{"compound": "PdNiSi2", "space_group": "Pmc21", "method": "PBEsol", "a [Å]": 3.376, "b lattice parameter [Å]": 5.839, "unit-cell edge length c [Å]": 5.346, "crystallographic density D_x [g/cm3]": 6.974, "mean NN distance [Å]": 2.326, "minimum first-shell distance around Si [Å]": 2.303}
{"compound": "Hf4ZrS10", "system": "sheet, +2% uniaxial strain in its plane, at right angles to a shortest lattice vector", "method": "LDA", "a [Å]": 3.562, "b lattice parameter [Å]": 31.54, "mean NN distance [Å]": 2.516, "thickness between the outermost atoms [Å]": 2.861, "minimum first-shell distance around Zr [Å]": 2.526, "first-shell Zr bond distance (max.) [Å]": 2.549}